Simulation summary

rubidium gold sulfide RbAuS [Cmcm, No. 63] / GGA-PBEsol / one-third of the trace of the high-frequency dielectric tensor 4.614 / orientationally averaged refractive index in the long-wavelength limit 2.148
CdCN2 [R-3m, No. 166], +1% biaxial strain in the (0001) plane, other dimensions held / DFT-LDA / one-third of the trace of the high-frequency dielectric tensor 4.580 / orientationally averaged refractive index in the long-wavelength limit 2.140 / birefringence (ne − no) 0.725
Rb3YBr6 [R-3] / HLE16 / one-third of the trace of the high-frequency dielectric tensor 2.257 / orientationally averaged refractive index in the long-wavelength limit 1.502 / birefringence (ne − no) 0.011
Sr2Ca2SbBiO [I4mm], +2% uniaxial strain along [001] / r²SCAN (remark: doubtful: two programs disagree under PBEsol) / one-third of the trace of the high-frequency dielectric tensor 7.808 / orientationally averaged refractive index in the long-wavelength limit 2.794